Calculated properties

compound  space group  case  functional  remark  result
Ba5P3  Pnma, no. 62  -  r2SCAN+rVV10  -  bulk modulus K 30 GPa
Sn2Ca3O7  Amm2, no. 38  H_i defect  a hydrogen-like model (on r2SCAN's band mass)  a hydrogen-like estimate  deepest defect transition level measured from the nearer of the VBM and CBM (HSE06) 0.04 eV; interstitial H donor level below the CBM (HSE06) 0.04 eV